When Ti₄ZnGe₇ in #119 is calculated with r²SCAN, the resistivity–mean free path product along the worst axis is 68.9 ×10⁻¹⁶ Ω m². We ran r²SCAN on U₂SbO₂ in #139 and found that its resistivity–mean free path product along the worst axis is 197 ×10⁻¹⁶ Ω m² and its spin polarization of the current is 100 %. When Ru4IrGa5 in P4/mmm is calculated with r²SCAN, the resistivity–mean free path product along the worst axis is 11.5 ×10⁻¹⁶ Ω m² and the spin polarization of the current is 0.0 %. When ScHf₄NbSi₄ in #83 is calculated with r²SCAN, the resistivity–mean free path product along the worst axis is 19.4 ×10⁻¹⁶ Ω m² and the spin polarization of the current is 11 %. When Fe2CoInN in P4/mmm is calculated with r²SCAN, the resistivity–mean free path product along the worst axis is 27.9 ×10⁻¹⁶ Ω m² and the spin polarization of the current is 35 %. We ran r²SCAN on Y₂Co₅Ga₄ in #69 and found that its resistivity–mean free path product along the worst axis is 25.1 ×10⁻¹⁶ Ω m² and its spin polarization of the current is 70 %. We ran r²SCAN on Co5NiPt6 in Immm and found that its resistivity–mean free path product along the worst axis is 12.6 ×10⁻¹⁶ Ω m² and its spin polarization of the current is 65 %. When ScHfSnC in P-3m1 is calculated with r²SCAN, the resistivity–mean free path product along the worst axis is 61.9 ×10⁻¹⁶ Ω m². When NbCoGe in #62 is calculated with r²SCAN, the resistivity–mean free path product along the worst axis is 56.7 ×10⁻¹⁶ Ω m². We ran r²SCAN on ScCoAs₂ in #129 and found that its resistivity–mean free path product along the worst axis is 23.8 ×10⁻¹⁶ Ω m² and its spin polarization of the current is 5 %. We ran r²SCAN on Y₃Rh₂PdSn₃ in #189 and found that its resistivity–mean free path product along the worst axis is 36.8 ×10⁻¹⁶ Ω m². When Sc₉Sn₃N₂ in #164 is calculated with r²SCAN, the resistivity–mean free path product along the worst axis is 30.0 ×10⁻¹⁶ Ω m² and the spin polarization of the current is -13 %. We ran r²SCAN on Sr2CrPd3As4 in P-4m2 and found that its resistivity–mean free path product along the worst axis is 99.9 ×10⁻¹⁶ Ω m². We ran r²SCAN on MnRhPt2 in P4/mmm and found that its resistivity–mean free path product along the worst axis is 11.2 ×10⁻¹⁶ Ω m². We ran r²SCAN on Sc₉ZrAl₂ in #123 and found that its resistivity–mean free path product along the worst axis is 36.5 ×10⁻¹⁶ Ω m². We ran r²SCAN on ErZnAl in P63/mmc and found that its resistivity–mean free path product along the worst axis is 13.7 ×10⁻¹⁶ Ω m².